Within DFT-r2SCAN, rhombohedral AlMg2S8Sc3(01-12) (space group R-3m, #166) is found to have a surface energy σ of 0.61 J/m².